Calculated properties

When V_Si⁰ (site 3 of 5) in Ge10Si5C (P1, No. 1) (32-atom cell, chemical potentials of the pure elements) is calculated with HSE06 hybrid DFT (remark: doubtful: it includes the strain energy of another functional's geometry), the formation enthalpy is 2.68 eV.

When a neutral Pd-on-Bi antisite (site 2 of 3) in Ba2CaPd3Bi4 (P-4m2) (30-atom cell, from the pure elements) is calculated with r2SCAN meta-GGA, the formation enthalpy is 0.89 eV.